{"compound": "(101) surface of α-cristobalite SiO2 with 4.9 Q³ silanols/nm²", "system": "band of the bend of CH bonded to two C and Ru (the 5th highest in wavenumber of 6 such; 2 modes per cell) at the reacting site before the step O-Ru(C5H5)(CO)2* + H2O → O-Ru(OH)(CO)2* + CpH (earlier: RuCpEt(CO)2 binds at O-H and loses Et as C2H6), 1.6 nm² cell", "method": "DFT-PBEsol", "remark": "not checked against measurements", "IR intensity per cell with the field normal to the surface [km/mol]": 0.7}